{"formula": "Al2Bi2MgRu6Ti6", "sg": "#119", "xc": "DFT (PBEsol)", "energy of formation [eV per atom]": -0.51}
{"formula": "CuAl2-type dimanganese boride", "experiment": "formation enthalpy = -91.6 kJ/mol (tetragonal, 298 K)", "xc": "r2SCAN meta-GGA", "energy of formation [eV per atom]": -0.27}
{"formula": "Ga4Ge6N14Zn3", "sg": "#143", "xc": "HSEsol", "energy of formation [eV per atom]": -0.38}
{"formula": "Be3B7N7Te3", "sg": "P-3", "xc": "r2SCAN meta-GGA", "energy of formation [eV per atom]": -1.06}
{"formula": "Fe2Ni13O16", "sg": "#12", "xc": "HSE06 hybrid DFT", "energy of formation [eV per atom]": -1.50}
{"formula": "T12-silicon", "xc": "r2SCAN meta-GGA", "energy of formation [eV per atom]": 0.06}
{"formula": "PdS2Sr", "sg": "#141", "xc": "r2SCAN meta-GGA", "energy of formation [eV per atom]": -1.37}
{"formula": "BaMg5Ge3", "sg": "Pnma", "xc": "r2SCAN meta-GGA", "energy of formation [eV per atom]": -0.44}
{"formula": "HfO17V6", "sg": "#5", "xc": "HSE06 hybrid DFT", "energy of formation [eV per atom]": -2.52}
{"formula": "GeIr2O6", "sg": "Pmma", "xc": "HSE06 hybrid DFT", "energy of formation [eV per atom]": -1.05}
{"formula": "TaBe", "sg": "Cmcm", "xc": "r2SCAN meta-GGA", "energy of formation [eV per atom]": -0.21}
{"formula": "HfSbSeSi4TiZr", "sg": "#25", "xc": "r2SCAN meta-GGA", "energy of formation [eV per atom]": -0.70}
{"formula": "AlCuMn2O6", "sg": "#73", "xc": "r2SCAN+U", "energy of formation [eV per atom]": -2.03}
{"formula": "NiCr2Te3", "sg": "R-3c", "xc": "r2SCAN meta-GGA", "energy of formation [eV per atom]": -0.26}
{"formula": "Li8Ag32AuF39", "sg": "P4", "xc": "r2SCAN meta-GGA", "energy of formation [eV per atom]": -1.49}
{"formula": "Ag2Rh3Th", "sg": "#164", "xc": "r2SCAN meta-GGA", "energy of formation [eV per atom]": -0.43}
{"formula": "BrClNTa", "sg": "#12", "xc": "r2SCAN+rVV10", "energy of formation [eV per atom]": -1.33}
{"formula": "Li2NaO12Si4V", "sg": "#2", "xc": "r2SCAN meta-GGA", "energy of formation [eV per atom]": -2.79}
{"formula": "As2Ga4O9", "sg": "#55", "xc": "HSE06 hybrid DFT", "energy of formation [eV per atom]": -1.69}
{"formula": "Ba4Ca8H21F3", "sg": "P321", "xc": "r2SCAN meta-GGA", "energy of formation [eV per atom]": -1.05}
{"formula": "AlInN2", "sg": "#156", "xc": "r2SCAN+rVV10", "energy of formation [eV per atom]": -0.79}
{"formula": "Hf3ZrTi5", "sg": "P-62m", "xc": "DFT-LDA", "energy of formation [eV per atom]": 0.01}
{"formula": "CrCo3", "sg": "P63/mmc", "xc": "OFR2", "energy of formation [eV per atom]": 0.02}
{"formula": "Ta3AgAl2C", "sg": "Fd-3m", "xc": "r2SCAN meta-GGA", "energy of formation [eV per atom]": -0.42}
{"formula": "Mg4O5Ti", "sg": "#12", "xc": "r2SCAN+U", "energy of formation [eV per atom]": -2.89}
{"formula": "In4Mg4Ni4Rh3Ru", "sg": "#215", "xc": "r2SCAN meta-GGA", "energy of formation [eV per atom]": -0.33}
{"formula": "MgPd2Sb", "sg": "#139", "xc": "r2SCAN meta-GGA", "energy of formation [eV per atom]": -0.57}
{"formula": "HgS3SeW2", "sg": "#10", "xc": "r2SCAN meta-GGA", "energy of formation [eV per atom]": -0.70}
{"formula": "Tl2CuTaTe4", "sg": "C2/c", "xc": "r2SCAN+rVV10", "energy of formation [eV per atom]": -0.30}
{"formula": "CdHgInO14Ta3Tl2", "sg": "#12", "xc": "r2SCAN+rVV10", "energy of formation [eV per atom]": -2.09}
{"formula": "PbPtTe", "sg": "#198", "xc": "DFT (PBEsol)", "energy of formation [eV per atom]": -0.34}
{"formula": "SrCaN", "sg": "P3m1", "xc": "vdW-DF-cx", "energy of formation [eV per atom]": -0.77}